DFT results

When V$_4$InAlC$_2$ in P$\bar{6}$m2 is calculated with DFT (PBEsol), the ΔE$_f$ is -0.50 eV/atom. When MgYNi2 in P63/mmc is calculated with MACE-MPA-0 (machine-learned potential), the c$_{44}$ is 37.79 GPa, the Poisson's ratio from the Hill-averaged bulk and shear moduli is 0.328, the longitudinal sound velocity v$_l$ (polycrystalline) is 4.732 km s⁻¹, the transverse wave speed c$_T$ in a polycrystalline solid is 2.397 km s⁻¹ and the θ$_D$ from elastic constants is 308.4 K.